Computed values

compound  symmetry  system  functional  remark  result  experiment
Cd3ZnS2Te2  Pmm2  -  HSE06  -  theoretical largest eigenvalue gap in the neighborhood of the Fermi level 1.395 eV; theoretical energy gap between occupied and unoccupied states 1.395 eV  -
wurtzite-stannite MgCu2SiS4  -  W on the Mg site, substitution level 1/4  HSE06  -  theoretical largest eigenvalue gap in the neighborhood of the Fermi level 1.109 eV; theoretical energy gap between occupied and unoccupied states 1.109 eV; total spin moment per cell 2 Bohr magnetons; maximum local spin moment 1.043 Bohr magnetons  undoped MgCu2SiS4 (orthorhombic, Pmn21): band gap = 3.2 eV
Ba3VO5  #140  -  HSE12  doubtful  theoretical largest eigenvalue gap in the neighborhood of the Fermi level 3.064 eV  -
Ca2GeO4 (dicalcium germanate)  #70  Al on the Ge site, substitution level 1/6  HSE06  -  theoretical largest eigenvalue gap in the neighborhood of the Fermi level 4.418 eV; theoretical energy gap between occupied and unoccupied states 0.640 eV; total spin moment per cell 1 Bohr magnetons; maximum local spin moment 0.210 Bohr magnetons  -
Ba2LaRuO6  R-3  Ta substituting for Ba, 1 in 6  B3LYP  doubtful  theoretical largest eigenvalue gap in the neighborhood of the Fermi level 1.313 eV; theoretical energy gap between occupied and unoccupied states 0.000 eV  -
Sr2PbSnO6  P21/c  neutral O vacancy (site 1 of 3), 40-atom cell  HSE06  -  theoretical largest eigenvalue gap in the neighborhood of the Fermi level 1.804 eV; theoretical energy gap between occupied and unoccupied states 1.804 eV  -
CaZn2TeO6  R3  S substituting for O (site 1 of 2), 1 in 24  r2SCAN+rVV10  -  theoretical largest eigenvalue gap in the neighborhood of the Fermi level 2.350 eV; theoretical energy gap between occupied and unoccupied states 2.350 eV  -
ordered Mg0.2Zn0.8Te  #119  -  PBEsol  -  theoretical largest eigenvalue gap in the neighborhood of the Fermi level 1.358 eV; theoretical energy gap between occupied and unoccupied states 1.358 eV  -